formula & case & functional & remark & result \\
\hline
Mo(110) surface with a 1/2 ML (2×1) oxygen overlayer in threefold sites & Cl atom (in Cl3Ti; bonded to Ti) of the adsorbed product of the step TiCl4 → TiCl3* + Cl*, coverage 0.89 per nm² & PBEsol ΔSCF on r2SCAN+rVV10 geometries & not checked against measurements; the product may have lower forms & Cl 2p3/2 binding energy plus the adsorbate-free surface's work function minus the 2p3/2 binding energy of Cl bonded to Ti in gaseous TiCl$_4$ -2.50 eV \\
(2×1)-reconstructed Si(100) surface with each dimer atom capped by one F & Cl atom (bonded to Si of the surface) of reacted BCl3 (split into BCl2F (with F from the slab, with no bond to the surface) and Cl (on Si)), coverage 0.85 per nm² & r2SCAN ΔSCF on r2SCAN+rVV10 geometries & not checked against measurements; other products may be lower & Cl 2p3/2 binding energy minus that of Cl bonded to B in gaseous BCl$_3$ -1.71 eV; initial-state term of ΔE$_B$(Cl 2p3/2) relative to Cl attached to B in BCl$_3$ gas 0.52 eV; core-hole screening part of the Cl 2p3/2 CLS relative to Cl bonded to B in an isolated BCl$_3$ molecule -2.23 eV \\
α-quartz SiO$_2$(0001) with a geminal silanol density of 9.7 nm⁻² & Cl atom (bonded to Ta; Cl-Ta 2.26 Å) of intact adsorbed TaCl5, coverage 0.70 per nm² & PBEsol ΔSCF on r2SCAN+rVV10 geometries & not checked against measurements & ΔBE(Cl 2p3/2) vs. Cl bonded to Ta at 2.27 Å in TaCl$_5$(g) -1.00 eV \\
adsorbate-free Ru(0001) & Cl atom (in C2H6ClSi; bonded to Si, and to Ru of the surface) of reacted SiMe2Cl2 (split into C2H6ClSi (on Ru) and Cl (on Ru)), coverage 0.99 per nm² & PBEsol ΔSCF on r2SCAN+rVV10 geometries & not checked against measurements; other products may be lower & core-level Cl 2p3/2 binding-energy shift (relative to Cl bonded to Si in gaseous SiMe2Cl2, after adding the adsorbate-free surface's work function) -1.66 eV \\
bare amorphous Al2O3 & Cl atom (in Cl3Ti; bonded to Ti, and to Al of the surface) of reacted TiCl4 (split into Cl3Ti (on Al and O) and Cl (on Al)), coverage 0.90 per nm² & r2SCAN ΔSCF on r2SCAN+rVV10 geometries & not checked against measurements; one small patch, and a learned potential made the glass; other products may be lower & Cl 2p3/2 binding energy minus that of Cl bonded to Ti in gaseous TiCl$_4$ -0.17 eV; initial-state term of ΔE$_B$(Cl 2p3/2) relative to Cl attached to Ti in TiCl$_4$ gas 0.39 eV; core-hole screening part of the Cl 2p3/2 CLS relative to Cl bonded to Ti in an isolated TiCl$_4$ molecule -0.56 eV \\
adsorbate-free Ir(111) & Cl atom (bonded to 3 Ir of the surface) of reacted SnCl4 (split into Cl3Sn (on Ir) and Cl (on Ir)), coverage 0.98 per nm² & r2SCAN ΔSCF on r2SCAN+rVV10 geometries & not checked against measurements; other products may be lower & Cl 2p3/2 binding energy plus the adsorbate-free surface's work function minus the 2p3/2 binding energy of Cl bonded to Sn in gaseous SnCl$_4$ -2.00 eV; ΔBE_initial(Cl 2p3/2) vs. Cl bonded to Sn in SnCl$_4$(g), with Φ of the adsorbate-free surface added 1.31 eV; screening term in ΔE$_B$(Cl 2p3/2) relative to Sn-bound Cl in SnCl$_4$(g), with the adsorbate-free work function φ added to the Fermi-referenced E$_B$ -3.31 eV \\
InGaZnO$_4$ (amorphous, 6.9 surface OH per nm²) & Cl atom (in Cl4Ta; bonded to Ta, and to In of the surface) of reacted TaCl5 (split into Cl4Ta (on In and O) and Cl (on Ga)), coverage 0.86 per nm² & r2SCAN ΔSCF on r2SCAN+rVV10 geometries & not checked against measurements; one small patch, and a learned potential made the glass; the surface is metastable, as it has a lower form; other products may be lower & ΔBE(Cl 2p3/2) relative to the site-averaged value for Cl bonded to Ta in gas-phase TaCl$_5$ -2.57 eV; initial-state part of the Cl 2p3/2 shift (relative to Cl bonded to Ta in gaseous TaCl5, the mean over its unlike such atoms) -1.61 eV; final-state (screening) part of the Cl 2p3/2 shift (relative to Cl bonded to Ta in gaseous TaCl5, the mean over its unlike such atoms) -0.96 eV \\
bare RuAl(110) & Cl atom (in Cl2Sn; bonded to Sn, and to Ru of the surface) of reacted SnCl4 (split into Cl2Sn (on Ru) and 2 × Cl (on Al and Ru)), coverage 1.00 per nm² & PBEsol ΔSCF on r2SCAN+rVV10 geometries & not checked against measurements; other products may be lower & Cl 2p3/2 binding energy plus the adsorbate-free surface's work function minus the 2p3/2 binding energy of Cl bonded to Sn in gaseous SnCl$_4$ -3.04 eV \\
bare Pnma-NiSi(010) (shortest cell edge along b) & Cl atom (bonded to Al, and to Si of the surface) of intact adsorbed AlMe2Cl, coverage 0.89 per nm² & RPBE ΔSCF on r2SCAN+rVV10 geometries & not checked against measurements; the thin slab distorts; the surface is metastable, as it has a lower form; at best metastable, as a reacted form is lower & core-level Cl 2p3/2 binding-energy shift (relative to Cl bonded to Al in gaseous AlMe2Cl, after adding the adsorbate-free surface's work function) -1.37 eV \\
adsorbate-free W(110) & Cl atom (in Cl4Mo; bonded to Mo, and to W of the surface; one of 2 alike) of the adsorbed product of the step MoCl5 → MoCl4* + Cl*, coverage 0.88 per nm² & RPBE ΔSCF on r2SCAN+rVV10 geometries & not checked against measurements; the product may have lower forms & Cl 2p3/2 binding energy plus the adsorbate-free surface's work function minus the 2p3/2 binding energy of Cl bonded to H in gaseous HCl -3.76 eV \\
adsorbate-free Cu(111) & Cl atom (bonded to Ga) of intact adsorbed GaCl, coverage 1.14 per nm² & r2SCAN ΔSCF on r2SCAN+rVV10 geometries & not checked against measurements & Cl 2p3/2 binding energy plus the adsorbate-free surface's work function minus the 2p3/2 binding energy of Cl bonded to Ga in gaseous GaCl -1.58 eV; ΔBE_initial(Cl 2p3/2) vs. Cl bonded to Ga in GaCl(g), with Φ of the adsorbate-free surface added 0.68 eV; screening term in ΔE$_B$(Cl 2p3/2) relative to Ga-bound Cl in GaCl(g), with the adsorbate-free work function φ added to the Fermi-referenced E$_B$ -2.26 eV \\
TiN(111), with a full layer of O in the places of the next N, and H on one O in three & Cl atom (in Cl3Hf; bonded to Hf; one of 3 alike) of the adsorbed product of the step O-H* + HfCl4 → O-HfCl3* + HCl, coverage 1.08 per nm² & RPBE ΔSCF on r2SCAN+rVV10 geometries & not checked against measurements; an idealized termination; the product may have lower forms & Cl 2p3/2 binding energy plus the adsorbate-free surface's work function minus the 2p3/2 binding energy of Cl bonded to Hf in gaseous HfCl$_4$ -4.11 eV \\
β-Si$_3$N$_4$ (10$\bar{1}$0) surface without adsorbates & Cl atom (bonded to Si of the surface) of reacted AlMe2Cl (split into CH3Al (on N), CH3 (on Si) and Cl (on Si)), coverage 0.76 per nm² & PBEsol ΔSCF on r2SCAN+rVV10 geometries & not checked against measurements; other products may be lower & core-level Cl 2p3/2 binding-energy shift (relative to Cl bonded to Al in gaseous AlMe2Cl) 0.26 eV \\
surface-hydroxylated m-HfO$_2$($\bar{1}$11) (2.3 OH_t and 2.3 OH_br per nm²) & Cl atom (in ClSi; bonded to Si, and to Hf of the surface) of reacted SiCl2 (split into ClSi (on Hf and O) and Cl (on Hf)), coverage 0.76 per nm² & HSE06 ΔSCF on r2SCAN+rVV10 geometries & not checked against measurements; other products may be lower & Cl 2p3/2 binding energy minus that of Cl bonded to Si in gaseous SiCl$_2$ -1.83 eV \\
bare rutile TiO2(110) & Cl atom (bonded to Ti of the surface) of the adsorbed product of the step HfCl4 → HfCl3* + Cl*, coverage 0.87 per nm² & HSE06 ΔSCF on r2SCAN+rVV10 geometries & not checked against measurements; the product may have lower forms & Cl 2p3/2 binding energy minus that of Cl bonded to Hf in gaseous HfCl$_4$ -2.14 eV \\